Calculated properties

compound & symmetry & system & method & remark & result \\
\hline
α-quartz SiO2 & - & complex of F on the O site and P on the Si site, charge -1, spin 1/2, about C1 symmetry, nucleus: O with 1 Si at 1.61 Å and 1 P at 1.62 Å, 1.62 Å from the atom with the most spin & PBEsol on HSE06 geometries & this charge is never the stable one & isotropic hyperfine interaction with the oxygen-17 nucleus -5.02 MHz; b(¹⁷O) in A∥ = a + 2b -3.72 MHz; e²qQ/h for ¹⁷O -6.97 MHz; local spin population from Voronoi analysis 0.029 electrons \\
monoclinic HfO2 & P21/c & Sn on Hf's site, charge -1, spin 1/2, about C1 symmetry, nucleus: O with 3 Hf at 2.09 to 2.21 Å and 1 Sn at 2.36 Å, 2.36 Å from the atom with the most spin & PBEsol on HSE06 geometries & this charge is never the stable one & isotropic hyperfine interaction with the oxygen-17 nucleus -52.0 MHz; b(¹⁷O) in A∥ = a + 2b -5.64 MHz; e²qQ/h for ¹⁷O -1.50 MHz; local spin population from Voronoi analysis 0.054 electrons \\
α-Al2O3 & - & complex of Si on the Al site and interstitial H, charge +1, spin 1/2, about C1 symmetry, nucleus: O with 1 Si at 1.84 Å, 3 Al at 1.91 to 2.01 Å and 1 H at 2.06 Å, 2.06 Å from the atom with the most spin & HSE & this charge is never the stable one & isotropic hyperfine interaction with the oxygen-17 nucleus -42.6 MHz; b(¹⁷O) in A∥ = a + 2b -7.76 MHz; local spin population from Voronoi analysis 0.043 electrons; s-projected spin magnetization within the atom's PAW sphere 0.005 electrons; p contribution to the site's PAW-sphere spin magnetisation 0.034 electrons \\